Zr at the Σ13 (31-40)[0001] symmetric tilt grain boundary in hcp Ru, most stable site, one solute atom per 0.83 nm² by r2SCAN => nearest Ru neighbor distance of the Zr solute 2.72 Å, q$_{Bader}$ of the Zr solute 1.65 e, Zr solute Voronoi volume 16.9 Å^3